DFT results

Calculations on a C atom (bonded to 3 H and S) of intact adsorbed MeSH on bare (110) face of NiAl (surface concentration Γ = 1.08 nm⁻²) with r2SCAN on r2SCAN+rVV10 geometries yield an initial-state Bader charge of C (no core hole) of -0.18 e, a Q<sub>Bader</sub> of C (final state, incl. core-hole charge) of -1.15 e and a change in adsorbate Bader electron population from the ground state to the core-hole state (overestimates electron transfer) of 0.59.
With r2SCAN on r2SCAN+rVV10 geometries, we obtain for a C atom (in C14H17Ru; bonded to 3 H and C) of the adsorbed product of the step Ru(EtCp)2 → C14H17Ru* + H* (Ru(EtCp)2 dissociates at a C-H bond of an ethyl's CH3) on Ir(111) slab with a p(2×2) array of O adatoms in threefold fcc positions (¼ monolayer) (surface concentration Γ = 0.98 nm⁻²) (remark: the product may have lower forms) an initial-state Bader charge of C (no core hole) of -0.04 e, a Q<sub>Bader</sub> of C (final state, incl. core-hole charge) of -1.10 e and a change in adsorbate Bader electron population from the ground state to the core-hole state (overestimates electron transfer) of 0.35.
With r2SCAN on r2SCAN+rVV10 geometries, we obtain for a C atom (bonded to 2 H and 2 C; C-C 1.52 to 1.53 Å) of intact adsorbed HexSH on clean W(110) (surface concentration Γ = 0.88 nm⁻²) (remark: at best metastable, as a reacted form is lower; the hole is probably overscreened in this small cell; a charge-transfer final state, so the main line may lie higher) a Q<sub>Bader</sub> of C (final state, incl. core-hole charge) of -1.06 e and a change in adsorbate Bader electron population from the ground state to the core-hole state (overestimates electron transfer) of 0.51.
With r2SCAN on r2SCAN+rVV10 geometries, we obtain for a C atom (in C2H5; bonded to 3 H and C, and to Mo of the surface) of reacted EtI (split into C2H5 (on Mo) and I (on Mo)) on clean Mo(110) (surface concentration Γ = 0.89 nm⁻²) (remark: other products may be lower) an initial-state Bader charge of C (no core hole) of -0.07 e, a Q<sub>Bader</sub> of C (final state, incl. core-hole charge) of -1.11 e and a change in adsorbate Bader electron population from the ground state to the core-hole state (overestimates electron transfer) of 0.58.
Calculations on a C atom (bonded to 3 H and O; one of 3 alike) of gaseous trimethoxy(propyl)silane (Si(nPr)(OMe)3) (isolated molecule) with r2SCAN on r2SCAN+rVV10 geometries yield an initial-state Bader charge of C (no core hole) of 0.50 e, a Q<sub>Bader</sub> of C (final state, incl. core-hole charge) of -0.57 e and a spread of the C 1s initial-state shifts across like atoms (highest minus lowest) of 0.20 eV.
Calculations on a C atom (bonded to 3 H and C; one of 2 alike) of intact adsorbed Ru(EtCp)2 on bare non-crystalline InGaZnO<sub>4</sub> (surface concentration Γ = 0.86 nm⁻²) with r2SCAN on r2SCAN+rVV10 geometries (remark: one small patch, and a learned potential made the glass; a bond of the surface opens) yield an initial-state Bader charge of C (no core hole) of 0.00 e, a Q<sub>Bader</sub> of C (final state, incl. core-hole charge) of -1.10 e, a change in adsorbate Bader electron population from the ground state to the core-hole state (overestimates electron transfer) of 0.12 and a spread of the C 1s initial-state shifts across like atoms (highest minus lowest) of 0.09 eV.
With r2SCAN on r2SCAN+rVV10 geometries, we obtain for a C atom (bonded to 3 H and C) of intact adsorbed EtOH on clean (100) surface of silicon with p(2×2) ordering of buckled dimers (surface concentration Γ = 0.85 nm⁻²) an initial-state Bader charge of C (no core hole) of 0.07 e, a Q<sub>Bader</sub> of C (final state, incl. core-hole charge) of -1.10 e and a change in adsorbate Bader electron population from the ground state to the core-hole state (overestimates electron transfer) of 0.15.
Calculations on a C atom (in C8H21HfN2; bonded to 2 H, N and C; C-N 1.45 Å, C-C 1.53 Å) of the adsorbed product of the step O-Hf(NEt2)3* → O-HfH(NEt2)2* + EtN=CHMe (earlier: Hf(NEt2)4 binds at O-H and loses NEt2 as HNEt2) on silanol-terminated SiO<sub>2</sub> (α-cristobalite, (101) face) with 4.9 single ≡Si–OH sites per nm² (surface concentration Γ = 0.61 nm⁻²) with r2SCAN on r2SCAN+rVV10 geometries (remark: the product may have lower forms) yield an initial-state Bader charge of C (no core hole) of 0.39 e, a Q<sub>Bader</sub> of C (final state, incl. core-hole charge) of -0.73 e and a change in adsorbate Bader electron population from the ground state to the core-hole state (overestimates electron transfer) of 0.10.
With r2SCAN on r2SCAN+rVV10 geometries, we obtain for a C atom (in C9H24HfN3; bonded to 3 H and N; one of 3 alike) of the adsorbed product of the step Hf(NEtMe)4 → Hf(NEtMe)3* + NEtMe* on bare α-Al2O3(0001) (coverage 0.73 per nm²) (remark: the product may have lower forms) an initial-state Bader charge of C (no core hole) of 0.31 e, a Q<sub>Bader</sub> of C (final state, incl. core-hole charge) of -0.79 e, a change in adsorbate Bader electron population from the ground state to the core-hole state (overestimates electron transfer) of 0.14 and a spread of the C 1s initial-state shifts across like atoms (highest minus lowest) of 0.34 eV.
With r2SCAN on r2SCAN+rVV10 geometries, we obtain for a C atom (in C5H7O2; bonded to O and 2 C; one of 2 alike) of reacted acetylacetone (enol) (split into C5H7O2 (on Hf) and H (on N)) on HfO<sub>2</sub>(001) (monoclinic, aminated, 3.8 bridging NH<sub>2</sub> + 3.8 bridging OH per nm²) (surface concentration Γ = 0.95 nm⁻²) (remark: the surface is metastable, as it has a lower form; other products may be lower) an initial-state Bader charge of C (no core hole) of 0.63 e and a spread of the C 1s initial-state shifts across like atoms (highest minus lowest) of 0.12 eV.
With r2SCAN on r2SCAN+rVV10 geometries, we obtain for a C atom (in C2F3O2; bonded to 3 F and C) of the adsorbed product of the step OH* + CF3COOH → O2CCF3* + H2O on hydroxyl-covered MgO(111) bearing 13.1 bridge-bonded OH per nm² (surface concentration Γ = 1.09 nm⁻²) (remark: the product may have lower forms) an initial-state Bader charge of C (no core hole) of 1.81 e.
Calculations on a C atom (bonded to 3 H and N; C-N 1.48 Å; one of 7 alike) of intact adsorbed Hf(NMe2)4 on Si<sub>3</sub>N<sub>4</sub> (amorphous, 4.3 NH<sub>2</sub> + 4.3 NH per nm²) (surface concentration Γ = 0.86 nm⁻²) with r2SCAN on r2SCAN+rVV10 geometries (remark: one small patch, and a learned potential made the glass; the surface is metastable, as it has a lower form; a bond of the surface opens) yield an initial-state Bader charge of C (no core hole) of 0.26 e, a Q<sub>Bader</sub> of C (final state, incl. core-hole charge) of -0.82 e, a change in adsorbate Bader electron population from the ground state to the core-hole state (overestimates electron transfer) of 0.12 and a spread of the C 1s initial-state shifts across like atoms (highest minus lowest) of 0.34 eV.
Calculations on a C atom (in C4CoO4; bonded to O and Co; C-O 1.14 Å, C-Co 1.78 Å; one of 4 alike) of reacted Co2(CO)8 (split into 2 × C4CoO4 (on Co and Si)) on clean CoSi<sub>2</sub>(111) with the surface stacking sequence Si/Co/Si (surface concentration Γ = 0.91 nm⁻²) with r2SCAN on r2SCAN+rVV10 geometries (remark: other products may be lower) yield an initial-state Bader charge of C (no core hole) of 1.05 e, a Q<sub>Bader</sub> of C (final state, incl. core-hole charge) of 0.41 e, a change in adsorbate Bader electron population from the ground state to the core-hole state (overestimates electron transfer) of 0.93 and a spread of the C 1s initial-state shifts across like atoms (highest minus lowest) of 0.11 eV.
Calculations on carbon diffusing interstitially in Ti<sub>2</sub>N (P4<sub>2</sub>/mnm) (at rest C takes a site of N and pushes that atom out, at the highest saddle for diffusion along [001], C next to 4 Ti) with r2SCAN meta-GGA yield a partial charge on carbon from Bader analysis of -1.74 e and a Bader atomic volume of carbon of 12.7 Å3.
With r2SCAN meta-GGA, we obtain for a native carbon interstitial in 4H-SiC (4H structure, charge state -2, at the carbon site coordinated by 4 silicon atoms at 1.89 Å) a Bader partial charge q on one carbon atom lying 0.0 Å from the defect center of -1.92 e, a Bader partial charge q on one carbon atom lying 1.5 Å from the defect center of -2.10 e, a Bader partial charge q on one silicon atom lying 1.7 Å from the defect center of 2.74 e, a Bader partial charge q on one silicon atom lying 1.9 Å from the defect center of 2.69 e, a Bader partial charge q on one silicon atom lying 2.0 Å from the defect center of 2.79 e and a Bader partial charge q on one silicon atom lying 2.2 Å from the defect center of 2.77 e.
Calculations on a C atom (bonded to 3 H and N; one of 2 alike) of intact adsorbed 1,3-dimethylimidazol-2-ylidene on 1 ML H(fcc)/Ru(0001) (surface concentration Γ = 0.99 nm⁻²) with r2SCAN on r2SCAN+rVV10 geometries (remark: at best metastable, as a reacted form is lower) yield an initial-state Bader charge of C (no core hole) of 0.36 e.
Calculations on a C atom (in C3H9Si; bonded to 3 H and Si; one of 2 alike) of reacted SiMe3Cl (split into C3H9Si (on N and Ti) and Cl (on Ti)) on bare (100) face of TiN (surface concentration Γ = 0.86 nm⁻²) with r2SCAN on r2SCAN+rVV10 geometries (remark: other products may be lower) yield an initial-state Bader charge of C (no core hole) of -0.76 e, a Q<sub>Bader</sub> of C (final state, incl. core-hole charge) of -1.45 e, a change in adsorbate Bader electron population from the ground state to the core-hole state (overestimates electron transfer) of 0.44 and a spread of the C 1s initial-state shifts across like atoms (highest minus lowest) of 0.12 eV.
With r2SCAN on r2SCAN+rVV10 geometries, we obtain for a C atom (in C10H9Ru; bonded to H, 2 C and Ru, and to Ru of the surface) of reacted RuCp2 (split into C10H9Ru (on Al and Ru) and H (on Ru)) on bare (110) face of RuAl (surface concentration Γ = 1.00 nm⁻²) (remark: other products may be lower) an initial-state Bader charge of C (no core hole) of -0.23 e, a Q<sub>Bader</sub> of C (final state, incl. core-hole charge) of -1.25 e and a change in adsorbate Bader electron population from the ground state to the core-hole state (overestimates electron transfer) of 0.82.
Calculations on a C atom (bonded to 2 O and C, and to Si of the surface) of intact adsorbed acetic acid on clean NiSi(010) slab (Miller indices referred to the Pnma cell with b shortest) (surface concentration Γ = 0.89 nm⁻²) with r2SCAN on r2SCAN+rVV10 geometries (remark: the thin slab distorts; the surface is metastable, as it has a lower form; at best metastable, as a reacted form is lower) yield an initial-state Bader charge of C (no core hole) of 0.42 e, a Q<sub>Bader</sub> of C (final state, incl. core-hole charge) of -0.26 e and a change in adsorbate Bader electron population from the ground state to the core-hole state (overestimates electron transfer) of 0.50.
Calculations on an excess carbon atom in a-Ti<sub>42</sub>Si<sub>8</sub>N<sub>50</sub> (in one cell, at the most stable site, with nearby atoms Si 1.84, Si 1.91, Ti 2.16, Ti 2.28, Ti 2.31, Ti 2.39 Å away) with r2SCAN meta-GGA (remark: a learned potential made the glass) yield a C net atomic charge (Bader partitioning) of -2.60 e, an approx. partial volume V_C of 0.8 Å3 and a largest single-atom displacement in the host matrix (species: Si) of 0.76 angstrom.